hydroxylated α-cristobalite SiO2(101) (single silanols, 4.9 OH/nm²), reaction La-O-H* + AlMe3 → La-O-AlMe2* + CH4 (next cycle's ligand exchange; following O-H* + LaCp3 → O-La(C5H5)2* + CpH and then O-La(C5H5)2* + H2O → O-La(C5H5)(OH)* + CpH and then O-La(C5H5)(OH)* + H2O → O-La(OH)2* + CpH; the grafted La is bonded to two O and two OH of the surface), 1.63 nm² supercell | transition-state theory on RPBE//r2SCAN+rVV10 (remark: r2SCAN+rVV10 missed its lab check on barriers; the starting surface has a lower form) | log10 of the first-order rate constant in s⁻¹ for barrier crossing from the adsorbed state at 100 °C 6.4 | log10 of the first-order rate constant in s⁻¹ for barrier crossing from the adsorbed state at 200 °C 8.0 | log10 of the first-order rate constant in s⁻¹ for barrier crossing from the adsorbed state at 300 °C 9.0 | log10 of the first-order rate constant in s⁻¹ for barrier crossing from the adsorbed state at 400 °C 9.7